crystal & system & method & remark & result \\
\hline
initially bare Ir(111), after adsorbing 15.7 O per nm² & reaction 1/2 O2(g) → O(surface), 0.76 nm² cell & r2SCAN+rVV10 & this method missed its lab check; a rebuilt layer, which a real surface needn't reach & mean reaction energy (from zero up to this coverage) -1.28 eV; mean reaction energy (from 11.8 per nm² up to this coverage) -0.55 eV \\
supported Mo_6 cluster on bare m-WO3(001) & putative global minimum, unreacted with the surface & r2SCAN+rVV10 & this method missed its lab check; an atom lies within the surface; includes a change of depth between the clusters; rests on an intact structure that is metastable against reacting with the surface & energy to split into adsorbed clusters of 3 and 3 atoms -0.09 eV \\